Within HSE06, rhombohedral vanadium trioxide (remark: doubtful: it relaxed to a cell whose proportions differ from the given one's by over 8%) is found to have a calculated electronic band gap of 1.10 eV. Experimentally, V2O3 (phase not stated) has a band gap of 0.6 eV (approximate, insulating phase below about 150 K).
CuAuC8N6 [Cm, #8] was studied in r2SCAN+D3(BJ) (remark: doubtful: it relaxed to a cell whose proportions differ from the given one's by over 8%), where its orientationally averaged effective hole mass (harmonic average) equals 2.139 mₑ, its highest zone-center phonon frequency of the computed cell equals 2304 cm^-1 and its CuC4N3–AuC4N3 mixing energy (Ima2 endmembers as reference) equals 28.42 meV per atom.
Within HSE06, Ta2MoSe4Te2 [P3m1, #156] (uniaxial [11-20] strain of -1.2%) is found to have a calculated electronic band gap of 0.00 eV.
TiPd4 [I4/m, #87] was studied in MACE-MPA-0 (machine-learned potential), where its lowest Γ-point phonon frequency excluding acoustic modes (imaginary reported as negative) equals 106.5 cm^-1.